DFT results

ZrO2 (space group P42/nmc), La substituting for Zr, 1 in 8 by PET-OMAD-S (machine-learned potential) => energy of substitution 5.01 eV
ordered Mg0.4Hg0.2Zn0.4Te (space group R3m), (11-20) face, 9.1-Å-thick slab by DFT-PBE => calculated direct gap Eg,dir 1.504 eV
Al3P2As (space group P3m1), (11-20) face, 9.8-Å-thick slab by HSE06@PBE => calculated direct gap Eg,dir 1.745 eV
HfTa2C3 (space group I4/mmm), (001) surface, 6.7 Å film by r2SCAN+SOC => γ_surf 1.76 J/m^2
niobium (Nb), (110) thin film, ~9 Å thick, outermost Nb replaced by W by DFT-PBEsol => work function Φ 4.77 eV
CuVSSe (space group Pmm2), Cd_V center, with 25% cadmium by DFT-PBEsol => cell parameter a 3.881 Å, lattice parameter b 3.860 Å, lattice parameter c 5.368 Å, average nearest-neighbor distance at the 4-coordinate dopant site 2.524 Å, ΔV_atom/V_atom 2.877 %
TaSiC2 (space group R3m), Ga substituting for Si, 1 in 16 by DFT-PBEsol => cell parameter a 3.200 Å, lattice parameter c 16.52 Å, average nearest-neighbor distance at the 4-coordinate dopant site 2.064 Å, ΔV_atom/V_atom 0.560 %
HfTaNbVC4 (space group R3m) by DFT-PBEsol => cell parameter a 3.125 Å, lattice parameter c 30.41 Å, crystallographic density Dx 10.68 g/cm³, avg. NN distance rNN 2.187 Å, average nearest-neighbor distance around Hf (CN = 6) 2.260 Å
1T-germanium diiodide, 2D form, N = 2 layers by DFT-PBE (remark: doubtful) => orientationally averaged effective hole mass (harmonic average) 1.366 mₑ
Ga2SeS (space group P3m1), sheet, 1 layer by PBE+D3(BJ) => cleavage energy Ecl 0.29 J/m^2
ordered W0.5Mo0.5B2 (space group R3m), V_Mo^{0} center, 24-atom supercell, referenced to the pure elements by DFT (LDA) => defect formation enthalpy ΔHf 3.47 eV
RhRu3 (space group P-6m2) by SevenNet-0 (machine-learned potential) => average volume per atom 14.0 Å^3/atom